DFT results

HSE06 predicts that Cr incorporated on the Ga sublattice (CrGa) in cubic GaP (charge 0, spin 3/2, about C3v symmetry, nucleus: Cr with 4 P at 2.36 to 2.38 Å, part of the defect and with the most spin) has an atomic spin population (Voronoi partitioning) of 3.310 electrons, a l = 0 projected spin population in the atom's PAW sphere of 0.040 electrons, an integrated p spin density inside the atomic PAW sphere of 0.025 electrons and an integrated d spin density inside the atomic PAW sphere of 3.070 electrons.
r2SCAN gives a Zn atom (bonded to 3 O; to 4 O without the defect; 2.76 Å from the defect) at an O vacancy (charge +2; the missing O was bonded to 4 Zn; nearest metals Zn at 2.1 Å, Zn at 2.6 Å, Zn at 2.8 Å, Zn at 2.9 Å and Ga at 3.5 Å) in amorphous In-Ga-Zn oxide (In:Ga:Zn = 1:3:6) (remark: such values missed their lab check; a learned potential made the glass) a ⁶⁷Zn quadrupole coupling C_Q (eQV_zz/h) of 53.3 MHz and a quadrupole asymmetry parameter η of 0.41.
harmonic transition-state theory on r2SCAN+rVV10//rev-vdW-DF2 gives the reaction SiHCl3* → SiCl3* + H* on Ni-terminated δ-Ni2Si(100) (axes b < a < c) precovered with 2.9 PF3 per nm² (1.05 nm² cell) (remark: the same calculation in rev-vdW-DF2 missed its lab check on clean surfaces' barriers; the layer rearranges into a higher form than its reference, and a lower one may exist) a base-10 logarithm of the per-site reverse rate constant in s⁻¹ at 300 °C and unit coverages of 7.6 and a log10 of the reactive uptake coefficient at 300 °C, excluding site blocking by the layer of 0.0.
r2SCAN gives V_O + Se near the interface of a-SiO2 on a-InGaZnO4 (depth in a-InGaZnO4 = 1.3 Å, relative to interface 1) (remark: one site in one model; one charge is only metastable; the glass itself may hold the carrier; the passivant doesn't stay bonded at the defect; includes a wider rearrangement of the stack; an unsure charge correction; the same calculation in HSE06 missed its lab check) a (+5/+4) charge transition level above the VBM of amorphous InGaZnO4 of -0.19 eV.
r2SCAN with a full core hole predicts that an O atom (neighbours In at 2.05 Å (which has 5 O), In at 2.08 Å (6 O), In at 2.12 Å (6 O); 3.73 Å from the defect) at an O vacancy (charge 0; the missing O was bonded to 2 In and 1 Ga; nearest metals Ga at 1.1 Å, In at 2.0 Å, In at 3.0 Å, Zn at 3.2 Å and In at 3.6 Å) in amorphous InGaZnO4 (cooled at 270 K/ps) (1 eV broadening, energy scale calibrated to ZnO's measured peak) (remark: such values missed their lab check; a learned potential made the glass; includes a lasting rearrangement of the glass) has an O K-edge XANES peak energy (peak 5 of 5) of 545.5 eV.
HSE06 + transition-state theory with a kT/h prefactor gives an As DB with three Ga back bonds near the HfO2/(110) GaAs interface (1.2 Å into the GaAs from interface 2, the lower (110) face of GaAs against HfO2, total charge 0, reaction: As• + NH3 → As-NH2 + H) (remark: one path at one site in one model; the released atom ends up bonded, not free; not checked against measurements) a common logarithm of the forward rate coefficient in s⁻¹, with zero-point correction, at 125 °C of -13.9, a common logarithm of the forward rate coefficient in s⁻¹, with zero-point correction, at 400 °C of -2.7, a zero-point-corrected log10 of the reverse reaction rate in s⁻¹ at 125 °C of 8.8 and a zero-point-corrected log10 of the reverse reaction rate in s⁻¹ at 400 °C of 10.7.
r2SCAN gives N incorporated on the O sublattice paired with W incorporated on the Hf sublattice (NO–WHf) in hafnium zirconium oxide (HfZrO4) in Pc (polar orthorhombic phase, Hf and Zr in alternate (001) planes, charge +3, on the O site with 2 Hf at 2.04 to 2.13 Å and 1 Zr at 2.17 Å, atom: O with 1 N at 1.47 Å, 1 Hf at 2.20 Å, 1 W at 2.22 Å and 1 Zr at 2.41 Å, 1.5 Å from the defect) a ground-state Bader charge of O of -0.88 e and an O Bader charge variation ΔQ with respect to the perfect lattice of 0.44 e.
PBEsol ΔSCF on r2SCAN+rVV10 geometries gives a surface Al atom (bonded to H and 3 O; 0.5 Å above the adsorbate-free surface's top heavy atom) beside the adsorbed product of the step SiH3* → SiH2* + H* (earlier: SiH3(NiPr2) dissociates at its bond to NiPr2) on bare α-Al2O3 (0001) substrate (adsorbed at an areal density of 0.73/nm²) (remark: its lab check passed, but had no case like this; its calibration, in a metal, may not carry over; the product may have lower forms) an EB(Al 2p3/2) (adsorbate-free surface E_vac = 0, calibrated to one experimental line) of 77.36 eV.